DFT results

According to DFT (LDA), a CuInP2S6-type monolayer of CuGaP2S6 in its polar form (the polar form is taken with its dipole pointing up, in an applied vertical field D/ε0, positive upward, atoms held fixed, steps are vacuum above minus below, without the applied field's own drop) (remark: not checked against measurements) has a potential jump in a 2 V/nm applied perpendicular field of 1457.4 mV.